Simulation summary

With optPBE-vdW, we obtain for YLu3W4N12 (No. 5) (remark: doubtful: it includes the strain energy of another functional's geometry) an energy of mixing from YWN3 and LuWN3 in the C2/c structure of 5.442 meV/atom.
With HSE06, we obtain for Y3LuW4N12 (No. 5) an energy of mixing from YWN3 and LuWN3 in the C2/c structure of -4.162 meV/atom.